{"formula": "non-polar orthorhombic (Pbcn) HfO2 with Al on 6.25% of the cation sites and Ta on 6.25% of the cation sites", "case": "stress-free, one quasi-random Hf28Al2Ta2O64 cell", "xc": "r2SCAN+rVV10", "effective coordination number of O": 2.9, "average bond length of O [Å]": 2.061}
{"formula": "gas-phase dissociative electron attachment e⁻ + CaMe2 → CaMe + CH3⁻", "xc": "r2SCAN-D4//ωB97X-D3(BJ)", "remark": "not checked against measurements", "0 K thermochemical threshold energy [eV]": 2.05}